Simulation summary

rhombohedral AgCaISe (R-3m, no. 166) / r²SCAN+rVV10 shifted to the HSE06 gap / refractive index at 589 nm (across c) 2.42 / refractive index at 589 nm (along c) 2.46
monoclinic LaSb<sub>3</sub>Te<sub>6</sub> (P2<sub>1</sub>/m, no. 11) / HSE / calculated least direct gap 0.90 eV / calculated band gap with spin-orbit coupling 0.63 eV / calculated least direct gap with spin-orbit coupling 0.76 eV
tetragonal Fe<sub>5</sub>VZr<sub>4</sub> (P4/mmm, no. 123) / r²SCAN / log moment slope with log volume 2.19 / hydrostatic bulk modulus 116 GPa
Cu2NiSn3S8 (R-3m) / r²SCAN / bulk over shear modulus 1.99 / longitudinal sound speed 5.34 km/s / transverse sound speed 2.93 km/s / mean sound speed 3.26 km/s / Debye temperature 360 K / minimum lattice thermal conductivity 0.86 W/(m K)
monoclinic CsKMoSe<sub>4</sub> (P2<sub>1</sub>/m, no. 11) / r²SCAN+rVV10 shifted to the HSE06 gap / refractive index at long wavelengths 2.51 / electronic permittivity 6.29 / refractive index at 589 nm 3.38 / birefringence at long wavelengths 0.120 / birefringence at 589 nm 0.484 / onset of direct absorption at 1 per μm 1.85 eV
tetragonal Pd<sub>15</sub>Sc<sub>4</sub>Sn (P4/mmm, no. 123) / r²SCAN / electrons per atom (filled shells, Sc 3d) 1.7 / band centre from the Fermi level (filled shells, Sc 3d) -2.56 eV / electrons per atom (filled shells, Pd 4d) 9.3 / band centre from the Fermi level (filled shells, Pd 4d) -2.72 eV / electrons per atom (filled shells, Sn 5s) 1.4 / band centre from the Fermi level (filled shells, Sn 5s) -7.50 eV
monoclinic IrLi<sub>3</sub>Na<sub>2</sub>O<sub>6</sub> (C2/m, no. 12) / r²SCAN / field gradient Vzz (Na) -0.43 ×10²¹ V/m² / field gradient's asymmetry (Na) 0.80 / quadrupole coupling size (Na) 1.08 MHz / highest NQR line (Na) 0.597 MHz
monoclinic Cd<sub>2</sub>Na<sub>3</sub>O<sub>6</sub>Os (C2/m, no. 12) / r²SCAN / electron mass (along b) 0.98 m_e / electron mass (along a) 2.7 m_e / electron mass (normal to the ab plane) 49 m_e